chalcopyrite CuAlS2 (gap: HSE06, wavelength: 589, thickness: 500) was studied in r2SCAN with independent particles and HSE06's gap, at long wavelengths, where its independent-particle refractive index in the long-wavelength limit equals 2.361 and its Δn(ω→0) in the IPA equals 0.020. Experiment gives it a refractive index of 2.4 (chalcopyrite).
Ba2Ti6O11N2 (space group Cm) (gap: own, wavelength: 589, thickness: 500) was studied in r2SCAN with independent particles and r2SCANh's gap, at long wavelengths, where its independent-particle refractive index in the long-wavelength limit equals 2.35 and its Δn(ω→0) in the IPA equals 0.186.
Within r2SCAN+D4 with independent particles and HSE06's gap, at long wavelengths, α-GeSe (space group Pnma) (gap: HSE06, wavelength: 589, thickness: 500) is found to have an independent-particle refractive index in the long-wavelength limit of 3.44 and a Δn(ω→0) in the IPA of 0.088. Experiment gives GeSe (Pnma) a refractive index of 4.25 (at 589 nm).
Within r2SCAN with independent particles and r2SCANh's gap, at long wavelengths, CuInTeS (space group I212121) (gap: own, wavelength: 589, thickness: 500) is found to have an independent-particle refractive index in the long-wavelength limit of 3.046 and a Δn(ω→0) in the IPA of 0.088.
Ti2SnO6 (space group P-31m) (gap: HSE06, wavelength: 589, thickness: 500) was studied in r2SCAN with independent particles and HSE06's gap, at long wavelengths, where its independent-particle refractive index in the long-wavelength limit equals 2.27 and its Δn(ω→0) in the IPA equals 0.144.
In4SnS8 (space group R3m) (gap: own, wavelength: 589, thickness: 500) was studied in r2SCAN with independent particles and HSEsol's gap, at long wavelengths, where its independent-particle refractive index in the long-wavelength limit equals 2.541 and its Δn(ω→0) in the IPA equals 0.022.
Within r2SCAN+rVV10 with independent particles and HSE06's gap, at long wavelengths, MgSnSb2 (space group I-42d) (gap: HSE06, wavelength: 589, thickness: 500) is found to have an independent-particle refractive index in the long-wavelength limit of 3.42 and a Δn(ω→0) in the IPA of 0.049.
YScO3 (space group P63cm) (gap: HSE06, wavelength: 589, thickness: 500) was studied in r2SCAN with independent particles and HSE06's gap, at long wavelengths, where its independent-particle refractive index in the long-wavelength limit equals 1.92 and its Δn(ω→0) in the IPA equals 0.033.
Within r2SCAN+U with independent particles and r2SCAN+U's gap, at long wavelengths, Mn3V2O8 (space group Cmce) (gap: own, wavelength: 496, thickness: 200) is found to have an independent-particle refractive index in the long-wavelength limit of 2.38 and a Δn(ω→0) in the IPA of 0.010.
C-type Sc2O3 (gap: HSE06, wavelength: 589, thickness: 500) was studied in r2SCAN with independent particles and HSE06's gap, at long wavelengths, where its independent-particle refractive index in the long-wavelength limit equals 1.976 and its Δn(ω→0) in the IPA equals 0.000. In the lab, it shows a refractive index of 1.9943 (cubic, at 589 nm).
Within r2SCAN with independent particles and HSE06's gap, at long wavelengths, BaGa2Sb2O7 (space group R32) (gap: HSE06, wavelength: 589, thickness: 500) is found to have an independent-particle refractive index in the long-wavelength limit of 1.83 and a Δn(ω→0) in the IPA of 0.079.
Within r2SCAN with independent particles and HSE06's gap, at long wavelengths, NaErTi2O6 (space group Pmn21) (gap: HSE06, wavelength: 589, thickness: 500) is found to have an independent-particle refractive index in the long-wavelength limit of 2.21 and a Δn(ω→0) in the IPA of 0.063.